Calculated properties

Compound & Symmetry & Functional & Remark & Result \\
\hline
RePt8 & No. 139 & AM05 & - & DOS near EF (about ±0.2 eV) 1.306 states/eV per atom \\
HgTlAlSeTe3 & No. 1 & AM05 & doubtful & electron effective mass m* 0.20 mₑ \\